Simulation summary

## InGaZnO4 quenched into the amorphous state at 3 K ps⁻¹, In atom (bonded to 6 O at 2.13 to 2.36 Å), quenched structure 4, no defects
r²SCAN with semicore states results
remark: such values missed their lab check, which had only other elements; a learned potential made the glass
quadrupole coupling C_Q of ¹¹⁵In: 268 MHz